Q: What does LDA (VWN) give for HfPtSe4 (P2/m) (biaxially strained by +1% in the (100) plane) (remark: doubtful: the gap is so narrow that the bands may be crossed or inverted)?
A: The computed E_gap is 0.1 eV.

Q: What does DFT (PBEsol) give for Pd2Co3 (R-3m) (+1.6% biaxial strain in the (001) plane)?
A: The computed E_gap is 0.0 eV.

Task: estimate the GW (G0W0@PBE) result for Y2SSe2 (P-6m2).
Answer: computed E_gap 2.1 eV

Q: What does HSE06@PBE give for corundum-type In2O3 (ε_biax = +2% in the (0001) plane, all other strains zero)?
A: The computed E_gap is 2.4 eV.
As measured, unstrained In2O3 (corundum (α), R-3c) has an optical gap of 3.7 eV.